DFT results

PET-OMat-S (machine-learned potential) run on AsCu3Te4 (Pmn21) finished: bulk modulus K = 52 GPa
PBEsol run on Ba2O3Zn (C2/c), Co(Zn) center, 1 in 4 finished: substitutional energy = 1.7 eV
r²SCAN+rVV10 run on VMo (Pm-3m), (110) surface, 12.9 Å film finished: electron work function = 4.8 eV
PBEsol run on Al2C2Ta (P63/mmc), neutral B(i) center, 40-atom cell (remark: doubtful: the average over energy may be far from the value at the Fermi level itself, and can even change the other way) finished: DOS near E_F (about ±0.4 eV) = 0.234 states/eV per atom
rev-vdW-DF2 run on CdPbSn2Te4(010) surface (C2/m), 4.4 Å film finished: IP = 4.8 eV
PBEsol run on LaNiO3 (Imma), neutral Li(i) center, 40-atom cell, from the pure elements (remark: doubtful) finished: defect formation enthalpy ΔH_f = 0.5 eV
r²SCAN+rVV10 run on tetragonal diplatinum silicide, Sn(Pt) center, 1 in 16 (remark: doubtful) finished: substitutional energy = 3.2 eV
PET-OMAD-S (machine-learned potential) run on Ga8GePt6 (R-3) finished: softest optical mode frequency at q = 0 (negative if unstable) = 62.95 1/cm
HSE06 run on ScHfAu4 (P4/mmm), (110) surface, 9.9 Å film finished: electron work function = 4.6 eV
HSE06+D3 run on I2Mg2Se (R-3m), 2D sheet, 2 layers finished: calculated minimum vertical band gap = 3.963 eV, m_h* (harmonic average over directions) = 0.500 mₑ
BEEF-vdW run on Pt4SSe4Te3 (Cm), neutral V(Pt) center (next to 5 Se and 1 Te), 24-atom cell, from the pure elements (remark: doubtful: it includes the strain energy of another functional's geometry) finished: defect formation enthalpy ΔH_f = 2.0 eV
r²SCAN run on NaC (Immm), (010) surface, 13.5 Å film finished: calculated minimum vertical band gap = 3.409 eV
PET-OMat-S (machine-learned potential) run on AgBa5Zn4(101) surface (P4/mmm), 11.8 Å film finished: specific surface energy = 0.4 J/m2
r²SCAN run on InScZr4 (C2/m), Hf(Sc) center, 1 in 6 finished: DOS near E_F (about ±0.4 eV) = 1.088 states/eV per atom
vdW-DF-cx run on SnGeTe2 (Pm), In substituting for Ge (site 2 of 2), 1 in 8 (remark: doubtful: it includes the strain energy of another functional's geometry) finished: substitutional energy = -0.4 eV
vdW-DF-cx run on Al5W2 (P4/mbm), neutral Al(W) center, 42-atom cell finished: DOS near E_F (about ±0.4 eV) = 0.383 states/eV per atom
r²SCAN run on ordered Sn0.25Ge0.75O2 (C2), Ga(Ge) center (site 2 of 2), 1 in 6 finished: calculated widest gap in the density of states around E_F = 3.133 eV, calculated E_LUMO − E_HOMO = 0.000 eV
PET-MAD-S 1.6 (machine-learned potential) run on Ag8In2Sn (C2/m) finished: Hill shear modulus = 16.25 GPa, E_Hill = 45.33 GPa, Poisson's ratio (Voigt–Reuss–Hill average) = 0.395, polycrystalline longitudinal sound velocity = 3.102 km s⁻¹, polycrystalline transverse sound velocity = 1.294 km s⁻¹, Θ_D (elastic) = 163.8 K
rVV10 run on S10Sn2Ti2V (C2/m) finished: atomic volume = 21 Å³/atom
MS0 run on Be3ZnO4 (I-42m), (100) surface, 10.0 Å film finished: IP = 6.9 eV
r²SCAN run on AuNSr2 (P21/m) finished: Hill shear modulus = 24.76 GPa, E_Hill = 63.98 GPa, Poisson's ratio (Voigt–Reuss–Hill average) = 0.292, polycrystalline longitudinal sound velocity = 3.517 km s⁻¹, polycrystalline transverse sound velocity = 1.906 km s⁻¹, Θ_D (elastic) = 221.0 K
r²SCAN run on ordered Sn0.0625Ge0.0625Si0.875 (R3m), neutral V(Si) center (site 7 of 14), 48-atom cell, from the pure elements (remark: doubtful) finished: defect formation enthalpy ΔH_f = 3.8 eV
r²SCAN run on CaPd6Ta (P4/mmm) finished: lattice parameter a = 3.999 Å, cell parameter along the c axis = 8.044 Å
PBEsol run on BaReF6 (R-3m) finished: CBM effective mass = 3.72 mₑ